First-principles data

Crystal & System & Method & Remark & Isotropic hyperfine coupling a_iso of gallium-69 [MHz] & Smallest-magnitude principal component of the ⁶⁹Ga HFC tensor [MHz] & Intermediate-magnitude principal component of the gallium-69 hyperfine interaction [MHz] & Principal ⁶⁹Ga hyperfine coupling constant of largest magnitude [MHz] \\
\hline
InGaZnO₄ (amorphous, quench rate = 3 K/ps) & Ga atom (neighbours O at 1.81, 1.85 and 1.94 Å; nearest metal Zn at 2.99 Å; 1.82 Å from the defect) with the most spin in its sphere at an O vacancy (charge +1; the missing O was bonded to 1 In, 1 Ga and 2 Zn; nearest metals Ga at 1.8 Å, Zn at 2.1 Å, Zn at 2.5 Å, In at 2.6 Å and Ga at 3.5 Å) & LAK on r²SCAN geometries & not checked against measurements; a learned potential made the glass; it may ionize in a larger cell; the isotropic part lacks core polarization; this form is never the stable one in HSE06 & 1390 & 1333 & 1335 & 1501 \\